amorphous SiO2 with 4.1 OH per nm², reaction O-H* + LaCp3 → O-La(C5H5)2* + CpH (LaCp3 = tris(cyclopentadienyl)lanthanum), 1.45 nm² cell; r2SCAN+rVV10 (remark: one patch of a glass that a learned potential made; the slab has a lower form); length of the new La-O bond in the product 2.27 Å